Q: What does rev-vdW-DF2 give for Zr3Se5Te [R3] (-3% biaxial strain in the (0001) plane)?
A: The volume is 25 Å³ per atom.